{"formula": "KLiTa2O6", "sg": "Pmm2", "xc": "DFT-PBEsol", "mean atomic volume [Å^3/atom]": 12.6}
{"formula": "TiSnSe4", "sg": "C2/m", "xc": "rVV10", "bulk elastic modulus [GPa]": 37}
{"formula": "ordered Pd2Si0.5Ge0.5", "sg": "Imma", "xc": "LDA (VWN)", "density of states within about 0.4 eV of the Fermi energy [states/eV per atom]": 0.200}
{"formula": "Rh2AlSi2", "sg": "C2/m", "xc": "PET-MAD-S 1.6 (machine-learned potential)", "mean atomic volume [Å^3/atom]": 14.3}